Computed values

Zr2TaNbGe2 (Immm), under biaxial strain of -1.2% in the (001) plane
functional: r²SCAN
volume: 18.3 Å³ per atom